Task: estimate the LAK on r2SCAN geometries result for a Ga atom (bonded to 5 O; 3.58 Å from the defect) at interstitial H (charge -1; as H on metal; nearest metals Ga at 1.7 Å, Ga at 1.9 Å, In at 3.3 Å, Ga at 3.4 Å and Ga at 3.4 Å) in amorphous In-Ga oxide (In:Ga = 1:2) (remark: such values missed their lab check; a learned potential made the glass; usually not the lowest form at this charge).
Answer: C_Q(⁷¹Ga) 19.8 MHz

Q: What does LAK on r2SCAN geometries give for a Ga atom (bonded to 5 O at 1.84 to 2.19 Å) in non-crystalline In–Ga–Zn oxide with [In]:[Ga]:[Zn] = 3:2:1 (quenched, defect-free, sample ID 7) (remark: such values missed their lab check; a learned potential made the glass; the sign means little, as η is near 1)?
A: The C_Q(⁷¹Ga) is -17.6 MHz.

Q: What does LAK on r2SCAN geometries give for a Ga atom (bonded to 5 O; 3.43 Å from the defect) at interstitial H (charge -1; as H on metal; nearest metals Ga at 1.6 Å, Ga at 1.8 Å, Ga at 2.8 Å, Ga at 2.9 Å and Ga at 3.0 Å) in amorphous-phase Ga₂O₃ (remark: such values missed their lab check; a learned potential made the glass; usually not the lowest form at this charge)?
A: The C_Q(⁷¹Ga) is -15.5 MHz.

Q: What does HSE06 on r2SCAN geometries give for a Ga atom (bonded to 5 O; 3.85 Å from the defect) at an O vacancy (charge 0; the missing O was bonded to 2 Ga and 1 Zn; nearest metals Ga at 1.4 Å, Ga at 1.5 Å, Zn at 2.1 Å, Zn at 3.1 Å and Ga at 3.1 Å) in amorphous oxide of Ga and Zn in the atomic ratio 2:1 (remark: such values missed their lab check; a learned potential made the glass)?
A: The C_Q(⁷¹Ga) is 15.1 MHz.

Task: estimate the LAK on r2SCAN geometries result for a Ga atom (bonded to 4 O at 1.82 to 1.90 Å) (the higher in coupling of 2 such) in non-crystalline In–Ga–Zn oxide with [In]:[Ga]:[Zn] = 1:4:1 (quenched, defect-free, sample ID 7) (remark: such values missed their lab check; a learned potential made the glass).
Answer: C_Q(⁷¹Ga) 12.2 MHz

Task: estimate the HSE06 on r2SCAN geometries result for a Ga atom (bonded to 5 O; 3.74 Å from the defect) at interstitial H (charge +1; as a hydroxyl; nearest metals Ga at 2.5 Å, Ga at 2.5 Å, Ga at 2.8 Å, Zn at 3.1 Å and Zn at 3.3 Å) in amorphous oxide of Ga and Zn in the atomic ratio 5:1 (remark: such values missed their lab check; a learned potential made the glass).
Answer: C_Q(⁷¹Ga) -22.2 MHz

Q: What does LAK on r2SCAN geometries give for a Ga atom (bonded to 4 O; to 5 O without the defect; 3.53 Å from the defect) at interstitial H (charge -1; as a hydroxyl; nearest metals In at 2.6 Å, Ga at 2.8 Å, In at 2.9 Å, Ga at 3.0 Å and In at 3.1 Å) in non-crystalline In–Ga–Zn oxide with [In]:[Ga]:[Zn] = 2:3:1 (remark: such values missed their lab check; a learned potential made the glass; metals trap two of the electrons, and in HSE06 such forms are almost never as stable as charge +1; includes a lasting rearrangement of the glass; the sign means little, as η is near 1)?
A: The C_Q(⁷¹Ga) is -16.5 MHz.

Q: What does LAK on r2SCAN geometries give for a Ga atom (bonded to 4 O; 3.85 Å from the defect) at an O vacancy (charge +2; the missing O was bonded to 3 Ga; nearest metals Ga at 2.1 Å, Ga at 2.3 Å, Ga at 2.7 Å, Ga at 2.7 Å and Ga at 3.8 Å) in amorphous oxide of In and Ga in the atomic ratio 1:5 (remark: such values missed their lab check; a learned potential made the glass)?
A: The C_Q(⁷¹Ga) is -21.9 MHz.

Q: What does r2SCAN give for a Ga atom (bonded to 5 O; 2.67 Å from the defect) at interstitial H (charge -1; as a hydroxyl; nearest metals In at 2.5 Å, Ga at 2.7 Å, In at 2.8 Å, In at 2.8 Å and In at 3.1 Å) in amorphous In-Ga oxide (In:Ga = 3:1) (remark: such values missed their lab check; a learned potential made the glass; metals trap two of the electrons, and in HSE06 such forms are almost never as stable as charge +1)?
A: The C_Q(⁷¹Ga) is 22.6 MHz and the quadrupole asymmetry parameter η is 0.50.

Q: What does LAK on r2SCAN geometries give for a Ga atom (bonded to 4 O; 3.35 Å from the defect) at an O vacancy (charge +2; the missing O was bonded to 2 Ga and 1 Zn; nearest metals Ga at 1.8 Å, Zn at 2.5 Å, Ga at 2.6 Å, Ga at 2.7 Å and Ga at 3.4 Å) in amorphous oxide of Ga and Zn in the atomic ratio 1:1 (remark: such values missed their lab check; a learned potential made the glass; includes a lasting rearrangement of the glass; the sign means little, as η is near 1)?
A: The C_Q(⁷¹Ga) is -18.4 MHz.

Task: estimate the HSE06 on r2SCAN geometries result for a Ga atom (bonded to 4 O; to 5 O without the defect; 3.63 Å from the defect) at an O vacancy with one H 3.3 Å away (charge -1; as H on metal; the missing O was bonded to 2 Ga and 1 Zn; the metals nearest to the vacant site are In at 1.5 Å, Ga at 1.8 Å, Zn at 2.1 Å, In at 3.2 Å and Ga at 3.3 Å) in amorphous In-Ga-Zn oxide (In:Ga:Zn = 1:2:1) (remark: such values missed their lab check; a learned potential made the glass; metals trap two of the electrons, and in HSE06 such forms are almost never as stable as charge +1).
Answer: C_Q(⁷¹Ga) 16.2 MHz

Task: estimate the LAK on r2SCAN geometries result for a Ga atom (bonded to 4 O at 1.84 to 1.88 Å) in non-crystalline In–Ga–Zn oxide with [In]:[Ga]:[Zn] = 2:1:3 (quenched, defect-free, sample ID 6) (remark: such values missed their lab check; a learned potential made the glass).
Answer: C_Q(⁷¹Ga) 8.6 MHz

Task: estimate the LAK on r2SCAN geometries result for a Ga atom (bonded to 4 O at 1.82 to 1.95 Å) in amorphous In-Ga oxide (In:Ga = 1:1) (defect-free, quenched sample 5) (remark: such values missed their lab check; a learned potential made the glass).
Answer: C_Q(⁷¹Ga) 25.4 MHz